1. (110) PdBaGe surface [P2_13]: r2SCAN meta-GGA (remark: on (110), next to Ba and Pd) r2SCAN final-state (FS) energy of H2 split into neighbouring adsorbates -0.60 eV
2. (131) Cu2CeSi surface [Cmcm]: r2SCAN meta-GGA (remark: on (131), next to Ce and Cu) r2SCAN final-state (FS) energy of H2 split into neighbouring adsorbates -1.07 eV
3. (010) Zr2Sc6N surface [C2/c]: r2SCAN meta-GGA (remark: on (010), next to Sc and Zr) r2SCAN final-state (FS) energy of H2 split into neighbouring adsorbates -2.02 eV
4. NiPtGe2 [P21/m], (011) surface: r2SCAN meta-GGA (remark: on (011), next to Ge, Ni and Pt) r2SCAN final-state (FS) energy of H2 split into neighbouring adsorbates -0.09 eV
5. (10-11) ZrSc surface [P-6m2]: r2SCAN meta-GGA (remark: on the Zr side of (10−11), next to Sc and Zr) r2SCAN final-state (FS) energy of H2 split into neighbouring adsorbates -1.78 eV
6. (001) AlCe2Ge6 surface [C2/m]: r2SCAN meta-GGA (remark: on (001), next to Ge) r2SCAN final-state (FS) energy of H2 split into neighbouring adsorbates -0.46 eV
7. (310) Ni4Ca3Ge4 surface [I-43m]: r2SCAN meta-GGA (remark: on the NiGe side of (310), next to Ca and Ni) r2SCAN final-state (FS) energy of H2 split into neighbouring adsorbates -1.11 eV
8. (111) eta-carbide-type Cu3Ti3O surface: r2SCAN meta-GGA (remark: on the Ti side of (111), next to Cu and Ti) r2SCAN final-state (FS) energy of H2 split into neighbouring adsorbates -1.59 eV